(V_O + H) near the interface of amorphous SiO2 with overlying monoclinic HfO2(001), 0.7 Å from interface 1 in m-HfO2; r2SCAN (remark: one site in one model; a metastable level in HSE06; includes a wider rearrangement of the stack; its rebonding leaves an atom further out short of a bond; the same calculation in HSE06 missed its lab check); transition level above valence band of monoclinic HfO2 (+1/0): 4.04 eV; transition level above valence band of monoclinic HfO2 (0/-1): 3.79 eV